Relaxed structures from a DFT study of Mn on Ga's site in GaAs (F-43m)

They can include metastable forms, forms that only their symmetry keeps from distorting, and reference structures, such as a clean host or a free molecule. Many lattices were held, and may come from another functional. Learned potentials proposed many of the starting structures, and made any amorphous part.

A supercell with the defect (108 As, 107 Ga and 1 Mn atoms, net moment 4 μB), relaxed in HSE06:
216
Lattice="0 0 -17.0037 17.0042 0 0 0 -17.0043 0" pbc="T T T"
Ga 11.339 -17.003 -17.001
Ga 0.004 -5.659 -17
Ga 14.169 -2.826 -16.981
As 1.463 -15.565 -15.55
As 7.087 -15.588 -15.588
As 12.76 -15.587 -15.586
As 9.92 -12.752 -15.586
As 15.582 -12.761 -15.594
As 4.259 -12.747 -15.588
As 1.415 -9.919 -15.589
As 7.086 -9.917 -15.585
As 12.754 -9.919 -15.587
As 4.25 -7.083 -15.586
As 9.918 -7.088 -15.584
As 15.589 -7.082 -15.587
As 7.087 -4.252 -15.585
As 12.745 -4.257 -15.582
As 1.417 -4.238 -15.586
As 4.252 -1.421 -15.587
As 9.919 -1.416 -15.586
As 15.566 -1.428 -15.538
Ga 2.846 -17.002 -14.158
Ga 5.668 -14.173 -14.172
Ga 11.339 -14.175 -14.173
Ga 16.998 -14.179 -14.174
Ga 2.829 -11.339 -14.175
Ga 8.502 -11.338 -14.171
Ga 14.172 -11.342 -14.174
Ga 0 -8.501 -14.17
Ga 5.664 -8.503 -14.172
Ga 11.338 -8.504 -14.17
Ga 2.829 -5.66 -14.174
Ga 8.5 -5.67 -14.169
Ga 14.171 -5.668 -14.167
Ga 5.668 -2.833 -14.17
Ga 11.331 -2.837 -14.165
Ga 16.978 -2.842 -14.16
Ga 8.502 -0.001 -14.168
Ga 14.147 -0.026 -14.155
As 9.919 -15.586 -12.752
As 15.58 -15.594 -12.754
As 7.085 -12.752 -12.753
As 12.754 -12.754 -12.754
As 4.249 -9.921 -12.754
As 9.919 -9.92 -12.753
As 15.587 -9.919 -12.755
As 1.418 -7.083 -12.754
As 7.083 -7.087 -12.753
As 12.752 -7.086 -12.752
As 4.251 -4.25 -12.753
As 1.416 -1.421 -12.754
As 7.087 -1.419 -12.751
As 4.267 -15.587 -12.738
As 1.416 -12.751 -12.75
As 9.916 -4.255 -12.749
As 15.586 -4.268 -12.734
As 12.73 -1.421 -12.729
Ga 2.831 -14.174 -11.336
Ga 8.502 -14.17 -11.337
Ga 14.169 -14.173 -11.337
Ga 5.665 -11.338 -11.338
Ga 11.336 -11.338 -11.337
Ga 16.997 -11.335 -11.334
Ga 2.831 -8.503 -11.339
Ga 8.501 -8.504 -11.337
Ga 14.169 -8.503 -11.336
Ga 0.001 -5.677 -11.326
Ga 5.665 -5.668 -11.338
Ga 11.336 -5.67 -11.335
Ga 2.832 -2.832 -11.337
Ga 8.501 -2.837 -11.334
Ga 14.168 -2.838 -11.333
Ga 0 -0.002 -11.34
Ga 5.677 -0.004 -11.327
Ga 11.324 0 -11.322
As 1.416 -15.588 -9.918
As 7.089 -15.585 -9.915
As 12.752 -15.586 -9.916
As 4.251 -12.752 -9.919
As 9.919 -12.752 -9.919
As 15.586 -12.753 -9.917
As 1.418 -9.918 -9.918
As 7.084 -9.92 -9.919
As 12.752 -9.918 -9.919
As 4.251 -7.087 -9.921
As 9.918 -7.086 -9.918
As 15.586 -7.089 -9.914
As 1.418 -4.252 -9.918
As 7.084 -4.254 -9.919
As 12.752 -4.253 -9.915
As 4.252 -1.419 -9.917
As 9.914 -1.42 -9.912
As 15.587 -1.417 -9.919
Ga 0 -14.171 -8.5
Ga 5.667 -14.17 -8.502
Ga 11.336 -14.168 -8.502
Ga 2.832 -11.338 -8.502
Ga 8.501 -11.337 -8.503
Ga 14.168 -11.335 -8.501
Ga 5.666 -8.503 -8.503
Ga 11.335 -8.502 -8.501
Ga 17.001 -8.503 -8.501
Ga 2.834 -5.669 -8.503
Ga 8.502 -5.669 -8.502
Ga 14.169 -5.668 -8.499
Ga 0.001 -2.833 -8.502
Ga 5.669 -2.836 -8.502
Ga 11.337 -2.835 -8.499
Ga 2.836 0 -8.501
Ga 8.503 0.001 -8.501
Ga 14.171 0.001 -8.501
As 4.252 -15.585 -7.085
As 9.916 -15.584 -7.089
As 15.588 -15.587 -7.083
As 1.417 -12.752 -7.084
As 7.084 -12.751 -7.086
As 12.751 -12.75 -7.087
As 4.251 -9.919 -7.085
As 9.919 -9.918 -7.085
As 15.586 -9.913 -7.087
As 1.419 -7.086 -7.085
As 7.085 -7.086 -7.085
As 12.754 -7.083 -7.082
As 4.253 -4.254 -7.087
As 9.921 -4.252 -7.083
As 15.588 -4.248 -7.082
As 1.418 -1.416 -7.085
As 7.092 -1.42 -7.09
As 12.755 -1.416 -7.083
Ga 0.003 -17.002 -5.663
Ga 11.329 -17.003 -5.675
Ga 2.831 -14.174 -5.664
Ga 8.503 -14.168 -5.669
Ga 14.168 -14.166 -5.669
Ga -0.001 -11.328 -5.675
Ga 5.666 -11.337 -5.668
Ga 11.337 -11.334 -5.667
Ga 2.833 -8.504 -5.666
Ga 8.502 -8.502 -5.668
Ga 14.17 -8.498 -5.665
Ga 5.668 -5.669 -5.668
Ga 11.338 -5.665 -5.665
Ga 17.002 -5.669 -5.669
Ga 2.837 -2.835 -5.671
Ga 8.505 -2.835 -5.667
Ga 14.175 -2.827 -5.661
Ga 5.681 0.001 -5.679
As 7.089 -15.585 -4.254
As 12.739 -15.583 -4.265
As 4.251 -12.753 -4.251
As 9.918 -12.749 -4.253
As 15.586 -12.737 -4.267
As 1.417 -9.919 -4.25
As 7.085 -9.918 -4.252
As 12.754 -9.915 -4.25
As 4.252 -7.085 -4.252
As 9.922 -7.083 -4.25
As 1.421 -4.252 -4.254
As 7.089 -4.253 -4.252
As 4.274 -1.42 -4.273
As 9.921 -1.416 -4.25
As 1.418 -15.586 -4.244
As 15.589 -7.081 -4.246
As 12.758 -4.246 -4.246
As 15.59 -1.407 -4.239
Ga 2.851 -0.021 -2.855
Ga 14.163 -16.975 -2.839
Ga 5.67 -14.171 -2.836
Ga 11.334 -14.166 -2.837
Ga 16.975 -14.168 -2.845
Ga 2.83 -11.341 -2.832
Ga 8.503 -11.333 -2.837
Ga 14.169 -11.336 -2.835
Ga 0.001 -8.502 -2.83
Ga 5.668 -8.502 -2.835
Ga 11.339 -8.498 -2.834
Ga 2.835 -5.668 -2.832
Ga 8.505 -5.668 -2.835
Ga 14.177 -5.658 -2.826
Ga 0.016 -2.822 -2.829
Ga 5.67 -2.837 -2.836
Ga 11.341 -2.827 -2.829
Ga 8.503 0.001 -2.833
As 4.254 -15.59 -1.424
As 9.921 -15.586 -1.417
As 15.569 -15.559 -1.436
As 1.412 -12.761 -1.422
As 7.088 -12.751 -1.419
As 12.736 -12.737 -1.419
As 4.25 -9.918 -1.418
As 9.918 -9.913 -1.418
As 15.588 -9.921 -1.416
As 1.417 -7.082 -1.415
As 7.09 -7.089 -1.418
As 12.758 -7.081 -1.415
As 4.27 -4.267 -1.417
As 9.921 -4.249 -1.416
As 15.594 -4.234 -1.407
As 1.472 -1.425 -1.436
As 7.086 -1.417 -1.418
As 12.763 -1.409 -1.413
Ga 2.836 -14.173 -0.005
Ga 8.504 -14.17 -0.001
Ga 14.157 -14.169 -0.03
Ga 0 -11.344 -0.001
Ga 5.673 -11.333 -0.006
Ga 11.329 -11.328 -0.001
Ga 2.834 -8.501 0
Ga 8.503 -8.503 -0.003
Ga 14.174 -8.502 0.001
Ga 5.678 -5.677 0.002
Ga 11.332 -5.672 -0.001
Ga 2.845 -2.842 -0.021
Ga 8.502 -2.834 0.002
Ga 5.665 -0.001 0
Mn 17.002 -0.007 0
